Computed values

| formula | symmetry | case | theory | remark | result |
|---|---|---|---|---|---|
| FeB-type hafnium monosilicide | - | - | r2SCAN + spin-orbit coupling + Boltzmann transport | the same calculation in r2SCAN missed its lab check | phonon-limited electrical resistivity along a at 295 K 24.2 μΩ cm; phonon-limited electrical resistivity along b at 295 K 21.5 μΩ cm; electron-phonon resistivity at 295 K along [001] 28.2 μΩ cm; direction-averaged phonon-limited resistivity at 295 K 24.3 μΩ cm |
| thallium monosulfide (TlS) | R-3m | - | r2SCAN + Boltzmann transport with electron-phonon scattering | this method missed its lab check; without dispersion, so weakly bound layers or chains may lie too far apart; its Fermi surface is small, so slight doping could change this greatly; it has a gap, or nearly one, in some functional, so may be no metal | phonon-limited electrical resistivity along a at 295 K 557 μΩ cm; electron-phonon resistivity at 295 K along [001] 156 μΩ cm; electron-phonon resistivity ρ_e-ph at 295 K (inverse of the orientationally averaged conductivity) 300 μΩ cm; electron mean free path at 295 K, ρλ/ρ_ph 10.2 nm |
| hexagonal vanadium diboride | - | - | RPBE + Boltzmann transport | the same calculation in r2SCAN missed its lab check | phonon-limited electrical resistivity along a at 295 K 9.57 μΩ cm; electron-phonon resistivity at 295 K along [001] 7.04 μΩ cm; direction-averaged phonon-limited resistivity at 295 K 8.55 μΩ cm |
| Heusler YAu₂In | Fm-3m | - | RPBE + Boltzmann transport with electron-phonon scattering | the same calculation in r2SCAN missed its lab check | resistivity due to electron-phonon scattering at 295 K 19.3 μΩ cm; electron mean free path at 295 K, ρλ/ρ_ph 6.12 nm |
| CrB-type calcium monosilicide | - | lattice parameters ordered b > a > c | RPBE + Boltzmann transport with electron-phonon scattering | the same calculation in r2SCAN missed its lab check | phonon-limited electrical resistivity along a at 295 K 39.6 μΩ cm; phonon-limited electrical resistivity along b at 295 K 63.4 μΩ cm; electron-phonon resistivity at 295 K along [001] 23.6 μΩ cm; electron-phonon resistivity ρ_e-ph at 295 K (inverse of the orientationally averaged conductivity) 36.0 μΩ cm; electron mean free path at 295 K, ρλ/ρ_ph 7.45 nm |
| LiIrIn2 | Fm-3m | - | RPBE + Boltzmann transport | the same calculation in r2SCAN missed its lab check | resistivity due to electron-phonon scattering at 295 K 10.7 μΩ cm; resistivity due to electron-phonon scattering at 373 K 13.7 μΩ cm; resistivity due to electron-phonon scattering at 673 K 24.9 μΩ cm |
| B2 AgZn | - | - | r2SCAN + spin-orbit coupling + Boltzmann transport | the same calculation in r2SCAN missed its lab check | resistivity due to electron-phonon scattering at 295 K 5.45 μΩ cm; resistivity due to electron-phonon scattering at 373 K 6.94 μΩ cm; resistivity due to electron-phonon scattering at 673 K 12.6 μΩ cm |
| Au₃In | Pmmn | in the setting with a < b | r2SCAN + Boltzmann transport | this method missed its lab check | phonon-limited electrical resistivity along a at 295 K 9.26 μΩ cm; phonon-limited electrical resistivity along b at 295 K 12.0 μΩ cm; electron-phonon resistivity at 295 K along [001] 12.6 μΩ cm; direction-averaged phonon-limited resistivity at 295 K 11.1 μΩ cm |
| Heusler MgNi2In | Fm-3m | - | PBEsol + Boltzmann transport | the same calculation in r2SCAN missed its lab check | resistivity due to electron-phonon scattering at 295 K 6.11 μΩ cm; resistivity due to electron-phonon scattering at 373 K 7.84 μΩ cm; resistivity due to electron-phonon scattering at 673 K 14.5 μΩ cm |
| B2 YMg | - | - | PBEsol + Boltzmann transport with electron-phonon scattering | the same calculation in r2SCAN missed its lab check | resistivity due to electron-phonon scattering at 295 K 46.3 μΩ cm; electron mean free path at 295 K, ρλ/ρ_ph 2.50 nm |
| Al₃Ni | Pnma | - | PBEsol + Boltzmann transport | the same calculation in r2SCAN missed its lab check | phonon-limited electrical resistivity along a at 295 K 13.7 μΩ cm; phonon-limited electrical resistivity along b at 295 K 10.8 μΩ cm; electron-phonon resistivity at 295 K along [001] 13.8 μΩ cm; direction-averaged phonon-limited resistivity at 295 K 12.6 μΩ cm |
| LiPd | P-6m2 | - | PBEsol + Boltzmann transport | the same calculation in r2SCAN missed its lab check | phonon-limited electrical resistivity along a at 295 K 2.71 μΩ cm; electron-phonon resistivity at 295 K along [001] 9.39 μΩ cm; direction-averaged phonon-limited resistivity at 295 K 3.56 μΩ cm |
| Pd₂In₃ | P-3m1 | - | RPBE + Boltzmann transport | the same calculation in r2SCAN missed its lab check | phonon-limited electrical resistivity along a at 295 K 11.3 μΩ cm; electron-phonon resistivity at 295 K along [001] 17.9 μΩ cm; direction-averaged phonon-limited resistivity at 295 K 12.9 μΩ cm |
| tantalum monoboride (TaB) | Cmcm | - | RPBE + Boltzmann transport | the same calculation in r2SCAN missed its lab check | phonon-limited electrical resistivity along a at 295 K 12.4 μΩ cm; phonon-limited electrical resistivity along b at 295 K 8.67 μΩ cm; electron-phonon resistivity at 295 K along [001] 8.28 μΩ cm; direction-averaged phonon-limited resistivity at 295 K 9.47 μΩ cm |
| Na₂CdPb | F-43m | - | PBEsol + Boltzmann transport with electron-phonon scattering | the same calculation in r2SCAN missed its lab check | resistivity due to electron-phonon scattering at 295 K 26.2 μΩ cm; electron mean free path at 295 K, ρλ/ρ_ph 15.0 nm |
| Ni₂In₃ | P-3m1 | - | r2SCAN + spin-orbit coupling + Boltzmann transport | the same calculation in r2SCAN missed its lab check | phonon-limited electrical resistivity along a at 295 K 6.48 μΩ cm; electron-phonon resistivity at 295 K along [001] 9.65 μΩ cm; direction-averaged phonon-limited resistivity at 295 K 7.27 μΩ cm |
| half-Heusler MgCuSn | - | - | r2SCAN + spin-orbit coupling + Boltzmann transport | the same calculation in r2SCAN missed its lab check | resistivity due to electron-phonon scattering at 295 K 6.07 μΩ cm; resistivity due to electron-phonon scattering at 373 K 7.81 μΩ cm; resistivity due to electron-phonon scattering at 673 K 14.4 μΩ cm |
| Nb | Im-3m | - | RPBE + Boltzmann transport with electron-phonon scattering | the phonons aren't converged | resistivity due to electron-phonon scattering at 295 K 17.7 μΩ cm; electron mean free path at 295 K, ρλ/ρ_ph 2.27 nm |
| bcc sodium | - | - | r2SCAN + Boltzmann transport with electron-phonon scattering | - | resistivity due to electron-phonon scattering at 295 K 2.96 μΩ cm; electron mean free path at 295 K, ρλ/ρ_ph 48.2 nm |
| B33 ZrNi | Cmcm | axes a < c < b | RPBE + Boltzmann transport with electron-phonon scattering | the same calculation in r2SCAN missed its lab check; the lattice has imaginary phonons at 295 K in one or more functionals | phonon-limited electrical resistivity along a at 295 K 26.3 μΩ cm; phonon-limited electrical resistivity along b at 295 K 29.4 μΩ cm; electron-phonon resistivity at 295 K along [001] 34.3 μΩ cm; electron-phonon resistivity ρ_e-ph at 295 K (inverse of the orientationally averaged conductivity) 29.6 μΩ cm; electron mean free path at 295 K, ρλ/ρ_ph 5.18 nm |
| InNbS₂ | P-6m2 | - | PBEsol + Boltzmann transport with electron-phonon scattering | the same calculation in r2SCAN missed its lab check | phonon-limited electrical resistivity along a at 295 K 54.7 μΩ cm; electron-phonon resistivity at 295 K along [001] 50.3 μΩ cm; electron-phonon resistivity ρ_e-ph at 295 K (inverse of the orientationally averaged conductivity) 53.2 μΩ cm; electron mean free path at 295 K, ρλ/ρ_ph 5.49 nm |
| LaPd | Cmcm | - | PBEsol + Boltzmann transport | the same calculation in r2SCAN missed its lab check | phonon-limited electrical resistivity along a at 295 K 21.1 μΩ cm; phonon-limited electrical resistivity along b at 295 K 26.4 μΩ cm; electron-phonon resistivity at 295 K along [001] 15.8 μΩ cm; direction-averaged phonon-limited resistivity at 295 K 20.2 μΩ cm |
| Heusler Cu₂ZrAl | Fm-3m | - | r2SCAN + Boltzmann transport with electron-phonon scattering | this method missed its lab check | resistivity due to electron-phonon scattering at 295 K 16.9 μΩ cm; electron mean free path at 295 K, ρλ/ρ_ph 7.28 nm |
| AlB2-type magnesium diboride | - | - | RPBE + Boltzmann transport with electron-phonon scattering | the same calculation in r2SCAN missed its lab check | phonon-limited electrical resistivity along a at 295 K 6.69 μΩ cm; electron-phonon resistivity at 295 K along [001] 6.29 μΩ cm; electron-phonon resistivity ρ_e-ph at 295 K (inverse of the orientationally averaged conductivity) 6.55 μΩ cm; electron mean free path at 295 K, ρλ/ρ_ph 14.5 nm |